DFT results

| formula | symmetry | case | functional | remark | result |
|---|---|---|---|---|---|
| RuCuAl4 | R-3m | Sn substituting for Al (10-fold site), 1 in 16 | PBEsol | - | lattice parameter a 4.065 Å; unit-cell parameter c 20.65 Å; average distance from the dopant site to its 10 nearest neighbors 2.805 Å; lattice volume change on a per-atom basis 1.079 % |
| alpha-Ga2O3 | R-3c | (0001) surface, 6.7 Å film | rev-vdW-DF2 | doubtful: it includes the strain energy of another functional's geometry | surface energy σ 1.2 J m⁻² |
| hexagonal GST124(10-11) surface | R-3m, #166 | 11.2 Å film | r2SCAN | - | WF 4.9 eV |
| Ta3Ag | Pm-3n | - | PBEsol | doubtful | DOS near E_F (about ±0.4 eV) 1.105 states/eV per atom |
| Zn3O2S(1 0 0) surface | Imm2, #44 | 3.5 Å film | PBE | - | E_vac − E_VBM 6.2 eV |
| CsRbPtCl3Br3 | R3m, #160 | - | PET-OMAD-S (machine-learned potential) | - | average volume per atom 31 A^3/atom |
| AlB2-type CaGa2 | P6/mmm | - | r2SCAN | - | DOS near E_F (about ±0.2 eV) 0.426 states/eV per atom; average Fermi velocity 6.180 10⁵ m/s |
| scheelite lanthanum niobate(0 0 1) surface | - | 11.5 Å film | PBE0@PBE | - | E_vac − E_VBM 8.4 eV |